Computed values

Calculations on an unsupported 0.8-nm-thick nanosheet with (100) faces, made of Al2Cu in I4/mcm, #140 (8 atomic layers, both faces Al-terminated and cut 1.09 Å above the next Al layer, with 3.5 O atoms/nm² adsorbed in an ordered layer on the top face) with RPBE on rescaled r2SCAN geometries (remark: this method missed its lab check on elements' work functions; partly reconstructed from the ideal cut) yield a work function (mean of the top and bottom faces) of 4.16 eV.
Calculations on an unsupported 1.81-nm-thick nanosheet with (112) faces, made of NbAs in I4_1md, #109 (16 atomic layers, unlike faces with the top one Nb-terminated) with RPBE on rescaled r2SCAN geometries (remark: this method missed its lab check on elements' work functions) yield a work function (mean of the top and bottom faces) of 3.96 eV.
With r2SCAN+rVV10, we obtain for initially clean NiSi(010) (Pnma setting, b the shortest axis) after adsorption of 0.9 N/nm² (1.13 nm² cell) (remark: a rebuilt layer, which a real surface needn't reach; the starting surface has a lower form) a work function of 4.91 eV and a change in work function from the unmodified surface of 0.13 eV.
Calculations on an unsupported 0.47-nm-thick nanosheet with (110) faces, made of TaN in Fm-3m, #225 (3 atomic layers) with DFT (r2SCAN) (remark: this method missed its lab check on elements' work functions; magnetic here, unlike the bulk, perhaps spuriously) yield a work function of 4.34 eV.